a-InGaO (In:Ga = 1:1), O atom (bonded to 2 In and 2 Ga; to 3 In and 1 Ga without the defect; 2.70 Å from the defect) at interstitial H (charge -1; as H on metal; nearest metals In at 1.8 Å, In at 2.1 Å, Ga at 2.7 Å, In at 3.2 Å and Ga at 3.4 Å); LAK on r²SCAN geometries (remark: such values missed their lab check; a learned potential made the glass; usually not the lowest form at this charge; includes a lasting rearrangement of the glass); NQCC C_Q for ¹⁷O 2.40 MHz
a-GaZnO (Ga:Zn = 2:1), O atom (bonded to 2 Ga and 1 Zn; 2.19 Å from the defect) at interstitial H (charge -1; as a hydroxyl; nearest metals Ga at 2.4 Å, Zn at 2.5 Å, Ga at 2.7 Å, Zn at 2.8 Å and Ga at 2.9 Å); DFT-r2SCAN (remark: such values missed their lab check; a learned potential made the glass; metals trap two of the electrons; includes a lasting rearrangement of the glass); NQCC C_Q for ¹⁷O 5.15 MHz; quadrupolar asymmetry parameter ηQ 0.81
amorphous Ga-Zn oxide (Ga:Zn = 1:1), O atom (bonded to 2 Ga and 1 Zn; 3.51 Å from the defect) at interstitial H (charge +1; as a hydroxyl; nearest metals Ga at 2.4 Å, Zn at 2.6 Å, Zn at 2.6 Å, Ga at 2.6 Å and Zn at 2.7 Å); LAK on r²SCAN geometries (remark: such values missed their lab check; a learned potential made the glass); NQCC C_Q for ¹⁷O 5.05 MHz
a-InGaO (In:Ga = 2:1), O atom (bonded to 4 In; 3.40 Å from the defect) at an O vacancy holding one H (charge -1; as H on metal; the missing O was bonded to 4 In; nearest metals In at 2.1 Å, In at 2.2 Å, In at 2.3 Å, In at 2.4 Å and Ga at 2.7 Å); HSE06 on r²SCAN geometries (remark: such values missed their lab check; a learned potential made the glass; it may ionize in a larger cell; metals trap two of the electrons, and in HSE06 such forms are almost never as stable as charge +1); NQCC C_Q for ¹⁷O 2.34 MHz
a-InZnO (In:Zn = 2:1), O atom (bonded to 2 In and 2 Zn; 2.52 Å from the defect) at interstitial H (charge -1; as H on metal; nearest metals In at 1.8 Å, In at 2.1 Å, In at 2.4 Å, Zn at 3.0 Å and Zn at 3.1 Å); LAK on r²SCAN geometries (remark: such values missed their lab check; a learned potential made the glass; usually not the lowest form at this charge); NQCC C_Q for ¹⁷O 3.37 MHz
a-GaZnO (Ga:Zn = 5:1), O atom (bonded to 2 Ga and 1 Zn at 1.86 to 2.09 Å), no defects, quench #6; LAK on r²SCAN geometries (remark: such values missed their lab check; a learned potential made the glass); NQCC C_Q for ¹⁷O 5.31 MHz
amorphous phase of In-Ga-Zn-O with 3:2:1 cation stoichiometry, O atom (bonded to 2 In, 1 Ga and 1 Zn; 3.98 Å from the defect) at interstitial H (charge +1; as a hydroxyl; nearest metals In at 2.4 Å, In at 2.6 Å, Ga at 3.0 Å, In at 3.1 Å and In at 3.3 Å); HSE06 on r²SCAN geometries (remark: such values missed their lab check; a learned potential made the glass); NQCC C_Q for ¹⁷O 2.97 MHz
amorphous Ga2O3 (a-Ga2O3), O atom (bonded to 3 Ga; 3.65 Å from the defect) at an O vacancy holding one H (charge -1; as H on metal; the missing O was bonded to 3 Ga; nearest metals Ga at 1.6 Å, Ga at 1.9 Å, Ga at 2.1 Å, Ga at 3.2 Å and Ga at 3.4 Å); LAK on r²SCAN geometries (remark: such values missed their lab check; a learned potential made the glass; metals trap two of the electrons); NQCC C_Q for ¹⁷O 5.35 MHz
a-InGaO (In:Ga = 1:5), O atom (bonded to 1 In and 2 Ga; 3.03 Å from the defect) at interstitial H (charge +1; as a hydroxyl; nearest metals Ga at 2.5 Å, Ga at 2.6 Å, In at 2.8 Å, Ga at 2.8 Å and In at 2.9 Å); DFT-r2SCAN (remark: such values missed their lab check; a learned potential made the glass); NQCC C_Q for ¹⁷O 5.44 MHz; quadrupolar asymmetry parameter ηQ 0.17
amorphous phase of In-Ga-Zn-O with 2:1:3 cation stoichiometry, O atom (bonded to 1 In, 1 Ga and 2 Zn; 3.61 Å from the defect) at interstitial H (charge -1; as H on metal; nearest metals In at 1.8 Å, Zn at 2.4 Å, Zn at 2.5 Å, In at 2.8 Å and Zn at 3.0 Å); HSE06 on r²SCAN geometries (remark: such values missed their lab check; a learned potential made the glass; usually not the lowest form at this charge); NQCC C_Q for ¹⁷O -2.98 MHz
a-InGaO (In:Ga = 1:2), O atom (bonded to 2 In and 2 Ga at 1.91 to 2.58 Å), no defects, quench #4; r²SCAN with semicore states (remark: such values missed their lab check; a learned potential made the glass); NQCC C_Q for ¹⁷O 3.10 MHz
amorphous phase of In-Ga-Zn-O with 1:4:1 cation stoichiometry, O atom (bonded to 3 Ga; 2.95 Å from the defect) at an O vacancy with one H 2.6 Å away (charge -1; as H on metal; the missing O was bonded to 1 In and 2 Ga; the metals nearest to the vacant site are Ga at 1.4 Å, In at 1.9 Å, Ga at 2.1 Å, Zn at 3.1 Å and Ga at 3.4 Å); HSE06 on r²SCAN geometries (remark: such values missed their lab check; a learned potential made the glass; metals trap two of the electrons, and in HSE06 such forms are almost never as stable as charge +1); NQCC C_Q for ¹⁷O 6.31 MHz